Calculated properties

crystal	symmetry	theory	optical birefringence	refractive index (RI)	observed
Hg₂BeTe₃	Cmc2₁, no. 36	r²SCAN, of the electrons alone, at long wavelengths	0.092	3.220	-
InPS₄	I-4, no. 82	HSE06, of the electrons alone, at long wavelengths	0.051	2.181	refractive index = 2.475 (at 546 nm, along c)
Li2NiMn(PO4)2	Pmc21	HSE06, on the structure from r²SCAN+U, of the electrons alone, at long wavelengths	0.016	1.704	-
strontium peroxide (SrO₂)	I4/mmm, no. 139	r²SCANh, of the electrons alone, at long wavelengths	0.086	1.732	-
AgInSiS₄	I-4, no. 82	r²SCAN, of the electrons alone, at long wavelengths	0.011	2.343	-
BaLu₂O₄	Pnma, no. 62	r²SCAN, of the electrons alone, at long wavelengths	0.032	2.023	-
Sm2MgTiO6	P21/c	r²SCAN+U, of the electrons alone, at long wavelengths	0.049	2.133	-
BaCdGa₄O₈	P-31m, no. 162	r²SCANh, of the electrons alone, at long wavelengths	0.034	1.863	-